Computed values

When a 2D sheet of I1 Lu1 P1 Tl1 is calculated with r²SCAN (remark: doubtful), the electron affinity (EA) is 2.99 eV.
We ran LDA on a 2D sheet of Ge1 S1 Se1 (180°-twisted bilayer, S-on-Se stacking) and found that its interlayer binding energy of the bilayer is 0.084 J m⁻².